Calculated properties

We ran DFT-PBEsol on Ca3GeS in Imma and found that its bulk modulus K is 41 GPa.